Calculated properties

At the rev-vdW-DF2//r2SCAN+rVV10 level, (tert-butyl)phosphine adsorbed on dried amorphous SiO2, with strained, exposed Si and 1.4 free OH per nm² (1.45 nm² cell) (remark: not checked against measurements; one patch of a glass that a learned potential made; the slab has a lower form) shows a molecular adsorption energy (negative if bound) of -1.18 eV.